{"compound": "lanthanum yttrium aluminum oxide LaY5Al2O12", "space_group": "Cm", "system": "+1.12% shear strain between [001] and [010]", "method": "PBEsol", "remark": "doubtful", "mh* (harmonic average over directions) [m0]": 1.946}
{"compound": "molybdenum selenide MoSe2", "system": "2D sheet", "method": "WC", "calculated Eg (direct) [eV]": 1.567}